Computed values

We ran optB88-vdW//rev-vdW-DF2 on the reaction AlI4* → AlI3* + I* on Al-terminated Al3Ta(110) (remark: this method puts whole depositions too far uphill; a bond is so stretched that an adsorbate may be little more than its pieces) and found that its reaction energy (each species adsorbed separately) is -0.70 eV.